DFT results

## Nb$_4$MnRuIr$_6$ intermetallic (C2/m, No. 12)
HISS results
theoretical band gap: 0.00 eV

## BSi2P (I-42d)
HSE06 results
elastic constant C44: 126.5 GPa
Poisson's ratio (Hill average): 0.176
Vickers hardness (empirical estimate): 16.06 GPa
longitudinal speed of sound in a polycrystal: 10.02 km/s
transverse speed of sound in a polycrystal: 6.280 km/s
elastic Debye temperature: 833.4 K

## Mn$_3$CrFe$_3$Co$_4$Si$_5$ (R3m, No. 160)
MACE-MPA-0 (machine-learned potential) results
volume: 10.8 Å³ per atom

## Mn$_6$BGe$_2$ (P$\bar{6}$2m, No. 189)
r2SCAN results
density of states within about 0.4 eV of the Fermi level: 0.479 states/eV per atom
spin polarisation near the Fermi level: -35.37 %
largest spin moment on one atom: 3.369 μB

## Li$_3$SrNb$_4$O$_{12}$ (lithium strontium niobium oxide) (Im$\bar{3}$, No. 204)
vdW-DF-cx results
density of states within about 0.4 eV of the Fermi level: 0.144 states/eV per atom

## MoCo$_6$Al intermetallic (P$\bar{6}$m2, No. 187), Mn$_\text{Co}$ (site 2 of 2), 1 out of 18
PBEsol results
density of states within about 0.4 eV of the Fermi level: 1.286 states/eV per atom
spin polarisation near the Fermi level: -4.49 %
net spin moment of the cell: 5.442 μB
largest spin moment on one atom: 1.989 μB

## TiNbO$_4$ (titanium niobium oxide) (I4$_1$md, No. 109)
SevenNet-l3i5 (machine-learned potential) results
elastic constant C44: 73.82 GPa
Poisson's ratio (Hill average): 0.329
longitudinal speed of sound in a polycrystal: 7.938 km/s
transverse speed of sound in a polycrystal: 4.006 km/s
elastic Debye temperature: 591.9 K

## In$_2$GaBSb$_4$ (Pmm2, No. 25), Ga$_\text{In}^{0}$, pure-element reservoirs, 32-atom supercell
MS-PBEl results
remark: doubtful: it includes the strain energy of another functional's geometry
formation energy: -0.20 eV

## Hf$_4$ZrS$_9$Se (P3m1, No. 156), S$_\text{i}^{0}$, pure-element reservoirs, 45-atom supercell
rVV10 results
formation energy: 1.14 eV

## ordered Al0.25In0.25Ga0.5P0.75Sb0.25 (#6)
r2SCAN results
volume: 23.6 Å³ per atom

## ordered AgTe$_{0.5}$S$_{0.5}$(1 0 0) surface (Cmc2$_1$, No. 36), 11.1-Å-thick slab
HSE06 results
electron affinity: 4.23 eV

## IrCo$_4$Ag$_3$ intermetallic (P3m1, No. 156), (11$\bar{2}$0)-oriented surface, 5.3-Å-thick slab
r2SCAN results
net magnetic moment: 1.06 μB per atom

## PtPd3Ga4 (R3), Au substituting for Pd, 1 in 12
PET-OMat-S (machine-learned potential) results
substitution energy: 0.98 eV

## 2H-SnS2 (P-3m1), sheet, 1 layer
r²SCAN+rVV10 results
ionization potential: 7.10 eV
experimental value: SnS2 (P-3m1): ionisation energy = 6.44 eV (single crystal, 300 K, slight surface contamination, possible band bending, XPS)

## chalcopyrite copper iron sulfide
PBEsol results
remark: not the ground state; doubtful
formation energy: -0.33 eV per atom
experimental value: formation enthalpy = -194.9 kJ/mol (chalcopyrite, 298.15 K)

## Mg$_6$STe$_5$ (C2/m, No. 12)
GLLB-SC results
remark: doubtful
mean electron effective mass: 0.28 electron masses